Relaxed structures from a DFT study of Al(N(CH3)3) adsorbed on Al/Cu-terminated η2-CuAl(001) (axes b < c < a)

They can include metastable forms and reference structures, such as a clean host or a free molecule. Learned potentials proposed many of the starting structures, and made any amorphous part.

A slab (Al61C3Cu55H9N), relaxed in rev-vdW-DF2 with the first 80 atoms held:
129
Lattice="11.861 0 0 -5.7262 10.3872 0 0 0 30" pbc="T T F"
Al 3.222 1.439 6
Cu 5.719 1.651 6.026
Al -0.295 3.516 6
Cu 2.202 3.728 6.026
Al 8.048 5.594 6
Cu -1.315 5.806 6.026
Al 4.531 7.671 6
Cu 7.028 7.883 6.026
Al 1.013 9.749 6
Cu 3.511 9.961 6.026
Al 8.217 1.863 6.053
Al 4.699 3.94 6.053
Al 1.182 6.018 6.053
Al -2.335 8.095 6.053
Al 6.008 10.173 6.053
Cu 1.074 1.818 7.314
Cu 9.417 3.895 7.314
Cu 5.9 5.973 7.314
Cu 2.382 8.05 7.314
Cu -1.135 10.128 7.314
Cu 10.333 1.429 7.399
Cu 6.815 3.507 7.399
Cu 3.298 5.584 7.399
Cu -0.219 7.662 7.399
Cu -3.737 9.739 7.399
Al 5.745 1.694 8.638
Al 2.228 3.772 8.638
Al -1.29 5.849 8.638
Al 7.054 7.926 8.638
Al 3.536 10.004 8.638
Al 2.954 0.985 8.86
Al -0.563 3.063 8.86
Al 7.78 5.14 8.86
Al 4.263 7.217 8.86
Al 0.745 9.295 8.86
Al 0.163 0.276 9.083
Al 8.507 2.353 9.083
Al 4.989 4.431 9.083
Al 1.472 6.508 9.083
Al -2.046 8.586 9.083
Cu 7.436 0.541 10.321
Cu 3.919 2.618 10.321
Cu 0.401 4.696 10.321
Cu -3.116 6.773 10.321
Cu 5.227 8.851 10.321
Cu 4.834 0.152 10.406
Cu 1.317 2.229 10.406
Cu -2.201 4.307 10.406
Cu 6.143 6.384 10.406
Cu 2.625 8.462 10.406
Al 9.552 0.107 11.668
Cu 0.189 0.319 11.694
Al 2.686 0.531 11.72
Al 6.035 2.185 11.668
Cu 8.532 2.397 11.694
Al -0.832 2.608 11.72
Al 2.517 4.262 11.668
Cu 5.015 4.474 11.694
Al 7.512 4.686 11.72
Al -1 6.34 11.668
Cu 1.497 6.551 11.694
Al 3.995 6.763 11.72
Al -4.518 8.417 11.668
Cu -2.02 8.629 11.694
Al 0.477 8.841 11.72
Cu 7.404 0.486 12.982
Cu 3.886 2.564 12.982
Cu 0.369 4.641 12.982
Cu -3.148 6.718 12.982
Cu 5.195 8.796 12.982
Cu 4.802 0.097 13.067
Cu 1.284 2.175 13.067
Cu -2.233 4.252 13.067
Cu 6.111 6.33 13.067
Cu 2.593 8.407 13.067
Al 0.214 0.362 14.305
Al 8.557 2.44 14.305
Al 5.04 4.517 14.305
Al 1.523 6.595 14.305
Al -1.995 8.672 14.305
Al 5.787 1.761 14.523
Al 2.264 3.834 14.54
Al -1.251 5.919 14.523
Al 7.101 7.938 14.575
Al 3.524 10.052 14.574
Al 7.835 5.154 14.74
Al 0.731 9.35 14.74
Al 2.981 1.039 14.751
Al -0.529 3.112 14.751
Al 4.281 7.25 14.766
Cu 5.448 9.223 15.947
Cu 10.298 1.274 16.035
Cu -3.856 9.633 16.035
Cu 6.73 3.36 16.064
Cu 3.216 5.445 16.096
Cu -0.306 7.516 16.064
Cu 7.699 0.98 16.191
Cu 4.165 3.054 16.177
Cu 0.664 5.122 16.177
Cu -2.858 7.215 16.19
Al 8.938 3.035 17.115
Al 5.434 5.173 17.111
Al 1.906 7.255 17.113
Al -1.657 9.293 17.115
Cu 7.882 5.278 17.244
Cu 0.817 9.45 17.244
Cu 3.017 1.121 17.257
Al 5.5 1.301 17.294
Cu -0.475 3.183 17.257
Al 1.954 3.309 17.28
Al -1.515 5.445 17.294
Cu 4.372 7.404 17.303
Al 6.903 7.568 17.47
Al 3.297 9.697 17.468
Al 0.492 0.834 17.563
Al 5.475 9.266 18.823
H 5.226 6.778 20.64
H 3.625 7.559 20.619
N 5.257 8.879 20.881
H 7.214 8.094 21.037
H 3.432 9.939 21.006
C 4.612 7.564 21.1
H 10.621 0.541 21.265
H -4.773 9.856 21.289
C 6.608 8.889 21.491
C 4.427 9.956 21.471
H 4.503 7.369 22.182
H 6.535 8.729 22.581
H 4.332 9.81 22.561

A slab (Al61C3Cu55H9N), relaxed in rev-vdW-DF2 with the first 80 atoms held:
129
Lattice="11.861 0 0 -5.7262 10.3872 0 0 0 30" pbc="T T F"
Al 3.222 1.439 6
Cu 5.719 1.651 6.026
Al -0.295 3.516 6
Cu 2.202 3.728 6.026
Al 8.048 5.594 6
Cu -1.315 5.806 6.026
Al 4.531 7.671 6
Cu 7.028 7.883 6.026
Al 1.013 9.749 6
Cu 3.511 9.961 6.026
Al 8.217 1.863 6.053
Al 4.699 3.94 6.053
Al 1.182 6.018 6.053
Al -2.335 8.095 6.053
Al 6.008 10.173 6.053
Cu 1.074 1.818 7.314
Cu 9.417 3.895 7.314
Cu 5.9 5.973 7.314
Cu 2.382 8.05 7.314
Cu -1.135 10.128 7.314
Cu 10.333 1.429 7.399
Cu 6.815 3.507 7.399
Cu 3.298 5.584 7.399
Cu -0.219 7.662 7.399
Cu -3.737 9.739 7.399
Al 5.745 1.694 8.638
Al 2.228 3.772 8.638
Al -1.29 5.849 8.638
Al 7.054 7.926 8.638
Al 3.536 10.004 8.638
Al 2.954 0.985 8.86
Al -0.563 3.063 8.86
Al 7.78 5.14 8.86
Al 4.263 7.217 8.86
Al 0.745 9.295 8.86
Al 0.163 0.276 9.083
Al 8.507 2.353 9.083
Al 4.989 4.431 9.083
Al 1.472 6.508 9.083
Al -2.046 8.586 9.083
Cu 7.436 0.541 10.321
Cu 3.919 2.618 10.321
Cu 0.401 4.696 10.321
Cu -3.116 6.773 10.321
Cu 5.227 8.851 10.321
Cu 4.834 0.152 10.406
Cu 1.317 2.229 10.406
Cu -2.201 4.307 10.406
Cu 6.143 6.384 10.406
Cu 2.625 8.462 10.406
Al 9.552 0.107 11.668
Cu 0.189 0.319 11.694
Al 2.686 0.531 11.72
Al 6.035 2.185 11.668
Cu 8.532 2.397 11.694
Al -0.832 2.608 11.72
Al 2.517 4.262 11.668
Cu 5.015 4.474 11.694
Al 7.512 4.686 11.72
Al -1 6.34 11.668
Cu 1.497 6.551 11.694
Al 3.995 6.763 11.72
Al -4.518 8.417 11.668
Cu -2.02 8.629 11.694
Al 0.477 8.841 11.72
Cu 7.404 0.486 12.982
Cu 3.886 2.564 12.982
Cu 0.369 4.641 12.982
Cu -3.148 6.718 12.982
Cu 5.195 8.796 12.982
Cu 4.802 0.097 13.067
Cu 1.284 2.175 13.067
Cu -2.233 4.252 13.067
Cu 6.111 6.33 13.067
Cu 2.593 8.407 13.067
Al 0.214 0.362 14.305
Al 8.557 2.44 14.305
Al 5.04 4.517 14.305
Al 1.523 6.595 14.305
Al -1.995 8.672 14.305
Al 5.784 1.764 14.523
Al 7.096 7.994 14.523
Al 3.573 10.066 14.54
Al 2.276 3.784 14.574
Al -1.303 5.897 14.575
Al 3.009 0.999 14.74
Al 7.766 5.195 14.74
Al -0.544 3.095 14.766
Al 4.289 7.271 14.751
Al 0.78 9.344 14.751
Cu 0.621 5.069 15.946
Cu 3.18 5.479 16.034
Cu -0.255 7.507 16.034
Cu 10.251 1.29 16.096
Cu 6.729 3.361 16.064
Cu -3.822 9.592 16.064
Cu 7.699 0.968 16.177
Cu 4.177 3.06 16.19
Cu -2.853 7.213 16.19
Cu 5.474 9.287 16.177
Al 0.607 1.017 17.112
Al 8.941 3.101 17.112
Al 5.378 5.138 17.115
Al -1.614 9.267 17.115
Cu 3.056 1.123 17.244
Cu 7.852 5.296 17.244
Al 5.519 1.29 17.295
Cu -0.453 3.249 17.302
Cu 4.326 7.354 17.257
Al 6.809 7.534 17.294
Cu 0.834 9.416 17.257
Al 3.263 9.542 17.28
Al 2.075 3.412 17.466
Al -1.532 5.543 17.469
Al 1.803 7.069 17.561
Al 0.649 5.115 18.818
H 0.22 2.649 20.627
H -1.309 3.563 20.634
N 0.433 4.738 20.874
H 2.318 3.789 21.006
H -1.294 5.95 21.023
C -0.318 3.481 21.099
H 2.346 5.556 21.258
H 0.251 6.809 21.268
C 1.787 4.633 21.467
C -0.296 5.88 21.477
H -0.426 3.291 22.182
H 1.716 4.479 22.558
H -0.391 5.739 22.567

A slab (Al61C3Cu55H9N), relaxed in rev-vdW-DF2 with the first 80 atoms held:
129
Lattice="11.861 0 0 -5.7262 10.3872 0 0 0 30" pbc="T T F"
Al 3.222 1.439 6
Cu 5.719 1.651 6.026
Al -0.295 3.516 6
Cu 2.202 3.728 6.026
Al 8.048 5.594 6
Cu -1.315 5.806 6.026
Al 4.531 7.671 6
Cu 7.028 7.883 6.026
Al 1.013 9.749 6
Cu 3.511 9.961 6.026
Al 8.217 1.863 6.053
Al 4.699 3.94 6.053
Al 1.182 6.018 6.053
Al -2.335 8.095 6.053
Al 6.008 10.173 6.053
Cu 1.074 1.818 7.314
Cu 9.417 3.895 7.314
Cu 5.9 5.973 7.314
Cu 2.382 8.05 7.314
Cu -1.135 10.128 7.314
Cu 10.333 1.429 7.399
Cu 6.815 3.507 7.399
Cu 3.298 5.584 7.399
Cu -0.219 7.662 7.399
Cu -3.737 9.739 7.399
Al 5.745 1.694 8.638
Al 2.228 3.772 8.638
Al -1.29 5.849 8.638
Al 7.054 7.926 8.638
Al 3.536 10.004 8.638
Al 2.954 0.985 8.86
Al -0.563 3.063 8.86
Al 7.78 5.14 8.86
Al 4.263 7.217 8.86
Al 0.745 9.295 8.86
Al 0.163 0.276 9.083
Al 8.507 2.353 9.083
Al 4.989 4.431 9.083
Al 1.472 6.508 9.083
Al -2.046 8.586 9.083
Cu 7.436 0.541 10.321
Cu 3.919 2.618 10.321
Cu 0.401 4.696 10.321
Cu -3.116 6.773 10.321
Cu 5.227 8.851 10.321
Cu 4.834 0.152 10.406
Cu 1.317 2.229 10.406
Cu -2.201 4.307 10.406
Cu 6.143 6.384 10.406
Cu 2.625 8.462 10.406
Al 9.552 0.107 11.668
Cu 0.189 0.319 11.694
Al 2.686 0.531 11.72
Al 6.035 2.185 11.668
Cu 8.532 2.397 11.694
Al -0.832 2.608 11.72
Al 2.517 4.262 11.668
Cu 5.015 4.474 11.694
Al 7.512 4.686 11.72
Al -1 6.34 11.668
Cu 1.497 6.551 11.694
Al 3.995 6.763 11.72
Al -4.518 8.417 11.668
Cu -2.02 8.629 11.694
Al 0.477 8.841 11.72
Cu 7.404 0.486 12.982
Cu 3.886 2.564 12.982
Cu 0.369 4.641 12.982
Cu -3.148 6.718 12.982
Cu 5.195 8.796 12.982
Cu 4.802 0.097 13.067
Cu 1.284 2.175 13.067
Cu -2.233 4.252 13.067
Cu 6.111 6.33 13.067
Cu 2.593 8.407 13.067
Al 0.214 0.362 14.305
Al 8.557 2.44 14.305
Al 5.04 4.517 14.305
Al 1.523 6.595 14.305
Al -1.995 8.672 14.305
Al 2.269 3.839 14.523
Al -1.253 5.911 14.54
Al 7.091 7.997 14.523
Al 5.733 1.743 14.572
Al 3.584 10.015 14.576
Al 2.94 1.04 14.74
Al 4.318 7.231 14.74
Al -0.537 3.116 14.751
Al 7.815 5.19 14.751
Al 0.763 9.328 14.767
Cu 7.656 0.913 15.946
Cu 10.213 1.324 16.035
Cu 6.779 3.354 16.032
Cu 3.212 5.439 16.064
Cu -0.302 7.523 16.096
Cu -3.825 9.594 16.064
Cu 4.179 3.059 16.188
Cu 0.647 5.133 16.178
Cu -2.854 7.201 16.176
Cu 5.483 9.294 16.193
Al 0.55 0.984 17.115
Al 5.42 5.113 17.115
Al 1.916 7.251 17.113
Al -1.612 9.333 17.112
Cu 3.024 1.141 17.243
Cu 4.363 7.356 17.244
Cu -0.5 3.2 17.256
Al 1.982 3.38 17.295
Cu 7.867 5.263 17.256
Al -1.564 5.388 17.28
Al 6.827 7.523 17.294
Cu 0.855 9.482 17.305
Al 5.502 1.387 17.457
Al 3.384 9.645 17.478
Al 8.838 2.917 17.558
Al 7.679 0.969 18.814
H -0.13 9.976 20.628
H 1.345 8.977 20.691
N 7.396 0.672 20.875
H 5.735 1.98 20.929
C 0.844 9.854 21.122
H 3.496 10.017 21.094
H 7.317 2.764 21.187
H 9.339 1.4 21.284
C 6.715 1.874 21.414
C 8.726 0.517 21.509
H 0.698 9.709 22.207
H 6.583 1.78 22.506
H 8.617 0.408 22.602

A slab (Al61C3Cu55H9N), relaxed in rev-vdW-DF2 with the first 80 atoms held:
129
Lattice="11.861 0 0 -5.7262 10.3872 0 0 0 30" pbc="T T F"
Al 3.222 1.439 6
Cu 5.719 1.651 6.026
Al -0.295 3.516 6
Cu 2.202 3.728 6.026
Al 8.048 5.594 6
Cu -1.315 5.806 6.026
Al 4.531 7.671 6
Cu 7.028 7.883 6.026
Al 1.013 9.749 6
Cu 3.511 9.961 6.026
Al 8.217 1.863 6.053
Al 4.699 3.94 6.053
Al 1.182 6.018 6.053
Al -2.335 8.095 6.053
Al 6.008 10.173 6.053
Cu 1.074 1.818 7.314
Cu 9.417 3.895 7.314
Cu 5.9 5.973 7.314
Cu 2.382 8.05 7.314
Cu -1.135 10.128 7.314
Cu 10.333 1.429 7.399
Cu 6.815 3.507 7.399
Cu 3.298 5.584 7.399
Cu -0.219 7.662 7.399
Cu -3.737 9.739 7.399
Al 5.745 1.694 8.638
Al 2.228 3.772 8.638
Al -1.29 5.849 8.638
Al 7.054 7.926 8.638
Al 3.536 10.004 8.638
Al 2.954 0.985 8.86
Al -0.563 3.063 8.86
Al 7.78 5.14 8.86
Al 4.263 7.217 8.86
Al 0.745 9.295 8.86
Al 0.163 0.276 9.083
Al 8.507 2.353 9.083
Al 4.989 4.431 9.083
Al 1.472 6.508 9.083
Al -2.046 8.586 9.083
Cu 7.436 0.541 10.321
Cu 3.919 2.618 10.321
Cu 0.401 4.696 10.321
Cu -3.116 6.773 10.321
Cu 5.227 8.851 10.321
Cu 4.834 0.152 10.406
Cu 1.317 2.229 10.406
Cu -2.201 4.307 10.406
Cu 6.143 6.384 10.406
Cu 2.625 8.462 10.406
Al 9.552 0.107 11.668
Cu 0.189 0.319 11.694
Al 2.686 0.531 11.72
Al 6.035 2.185 11.668
Cu 8.532 2.397 11.694
Al -0.832 2.608 11.72
Al 2.517 4.262 11.668
Cu 5.015 4.474 11.694
Al 7.512 4.686 11.72
Al -1 6.34 11.668
Cu 1.497 6.551 11.694
Al 3.995 6.763 11.72
Al -4.518 8.417 11.668
Cu -2.02 8.629 11.694
Al 0.477 8.841 11.72
Cu 7.404 0.486 12.982
Cu 3.886 2.564 12.982
Cu 0.369 4.641 12.982
Cu -3.148 6.718 12.982
Cu 5.195 8.796 12.982
Cu 4.802 0.097 13.067
Cu 1.284 2.175 13.067
Cu -2.233 4.252 13.067
Cu 6.111 6.33 13.067
Cu 2.593 8.407 13.067
Al 0.214 0.362 14.305
Al 8.557 2.44 14.305
Al 5.04 4.517 14.305
Al 1.523 6.595 14.305
Al -1.995 8.672 14.305
Al 5.784 1.764 14.523
Al 7.096 7.994 14.523
Al 3.573 10.066 14.54
Al 2.276 3.784 14.574
Al -1.302 5.897 14.574
Al 3.009 0.999 14.74
Al 7.766 5.195 14.74
Al -0.545 3.095 14.766
Al 4.289 7.271 14.751
Al 0.78 9.344 14.751
Cu 0.621 5.068 15.946
Cu 3.18 5.478 16.034
Cu -0.255 7.507 16.034
Cu 10.251 1.29 16.096
Cu 6.729 3.361 16.064
Cu -3.822 9.592 16.064
Cu 7.699 0.968 16.177
Cu 4.177 3.06 16.19
Cu -2.854 7.212 16.19
Cu 5.474 9.287 16.177
Al 0.608 1.017 17.112
Al 8.941 3.1 17.112
Al 5.378 5.138 17.115
Al -1.614 9.267 17.115
Cu 3.056 1.123 17.244
Cu 7.852 5.296 17.244
Al 5.519 1.29 17.294
Cu -0.453 3.249 17.303
Cu 4.326 7.354 17.257
Al 6.809 7.534 17.295
Cu 0.834 9.416 17.257
Al 3.263 9.541 17.28
Al 2.076 3.412 17.468
Al -1.531 5.542 17.467
Al 1.802 7.069 17.561
Al 0.649 5.115 18.817
H 0.238 2.65 20.633
H -1.3 3.549 20.632
N 0.429 4.742 20.875
H 2.323 3.813 21.015
H -1.31 5.936 21.013
C -0.31 3.478 21.101
H 2.332 5.581 21.263
H 0.225 6.812 21.261
C 1.783 4.653 21.472
C -0.314 5.878 21.471
H -0.42 3.291 22.184
H 1.709 4.501 22.563
H -0.411 5.74 22.561

A slab (Al61C3Cu55H9N), relaxed in rev-vdW-DF2 with the first 80 atoms held:
129
Lattice="11.861 0 0 -5.7262 10.3872 0 0 0 30" pbc="T T F"
Al 3.222 1.439 6
Cu 5.719 1.651 6.026
Al -0.295 3.516 6
Cu 2.202 3.728 6.026
Al 8.048 5.594 6
Cu -1.315 5.806 6.026
Al 4.531 7.671 6
Cu 7.028 7.883 6.026
Al 1.013 9.749 6
Cu 3.511 9.961 6.026
Al 8.217 1.863 6.053
Al 4.699 3.94 6.053
Al 1.182 6.018 6.053
Al -2.335 8.095 6.053
Al 6.008 10.173 6.053
Cu 1.074 1.818 7.314
Cu 9.417 3.895 7.314
Cu 5.9 5.973 7.314
Cu 2.382 8.05 7.314
Cu -1.135 10.128 7.314
Cu 10.333 1.429 7.399
Cu 6.815 3.507 7.399
Cu 3.298 5.584 7.399
Cu -0.219 7.662 7.399
Cu -3.737 9.739 7.399
Al 5.745 1.694 8.638
Al 2.228 3.772 8.638
Al -1.29 5.849 8.638
Al 7.054 7.926 8.638
Al 3.536 10.004 8.638
Al 2.954 0.985 8.86
Al -0.563 3.063 8.86
Al 7.78 5.14 8.86
Al 4.263 7.217 8.86
Al 0.745 9.295 8.86
Al 0.163 0.276 9.083
Al 8.507 2.353 9.083
Al 4.989 4.431 9.083
Al 1.472 6.508 9.083
Al -2.046 8.586 9.083
Cu 7.436 0.541 10.321
Cu 3.919 2.618 10.321
Cu 0.401 4.696 10.321
Cu -3.116 6.773 10.321
Cu 5.227 8.851 10.321
Cu 4.834 0.152 10.406
Cu 1.317 2.229 10.406
Cu -2.201 4.307 10.406
Cu 6.143 6.384 10.406
Cu 2.625 8.462 10.406
Al 9.552 0.107 11.668
Cu 0.189 0.319 11.694
Al 2.686 0.531 11.72
Al 6.035 2.185 11.668
Cu 8.532 2.397 11.694
Al -0.832 2.608 11.72
Al 2.517 4.262 11.668
Cu 5.015 4.474 11.694
Al 7.512 4.686 11.72
Al -1 6.34 11.668
Cu 1.497 6.551 11.694
Al 3.995 6.763 11.72
Al -4.518 8.417 11.668
Cu -2.02 8.629 11.694
Al 0.477 8.841 11.72
Cu 7.404 0.486 12.982
Cu 3.886 2.564 12.982
Cu 0.369 4.641 12.982
Cu -3.148 6.718 12.982
Cu 5.195 8.796 12.982
Cu 4.802 0.097 13.067
Cu 1.284 2.175 13.067
Cu -2.233 4.252 13.067
Cu 6.111 6.33 13.067
Cu 2.593 8.407 13.067
Al 0.214 0.362 14.305
Al 8.557 2.44 14.305
Al 5.04 4.517 14.305
Al 1.523 6.595 14.305
Al -1.995 8.672 14.305
Al 2.27 3.839 14.523
Al -1.253 5.911 14.54
Al 7.092 7.996 14.523
Al 5.732 1.742 14.575
Al 3.584 10.016 14.574
Al 2.939 1.04 14.74
Al 4.317 7.232 14.74
Al -0.537 3.117 14.751
Al 7.815 5.189 14.751
Al 0.765 9.326 14.766
Cu 7.656 0.914 15.946
Cu 10.215 1.323 16.034
Cu 6.78 3.352 16.035
Cu 3.212 5.438 16.064
Cu -0.301 7.523 16.096
Cu -3.824 9.593 16.064
Cu 4.181 3.058 16.189
Cu 0.648 5.132 16.177
Cu -2.853 7.2 16.177
Cu 5.485 9.293 16.191
Al 0.551 0.983 17.115
Al 5.421 5.112 17.115
Al 1.916 7.249 17.113
Al -1.611 9.334 17.111
Cu 3.025 1.141 17.244
Cu 4.364 7.356 17.244
Cu -0.5 3.199 17.257
Al 1.982 3.379 17.294
Cu 7.869 5.261 17.257
Al -1.563 5.386 17.28
Al 6.828 7.522 17.294
Cu 0.856 9.481 17.302
Al 5.503 1.39 17.47
Al 3.382 9.645 17.466
Al 8.838 2.912 17.563
Al 7.679 0.959 18.82
H 1.259 8.92 20.599
H -0.155 10.003 20.637
N 7.437 0.581 20.875
H 5.86 1.979 21.037
H 3.476 9.81 20.994
C 0.824 9.801 21.09
H 9.433 1.173 21.256
H 7.491 2.655 21.293
C 8.773 0.319 21.462
C 6.842 1.791 21.491
H 0.706 9.609 22.171
H 8.687 0.168 22.552
H 6.729 1.649 22.58
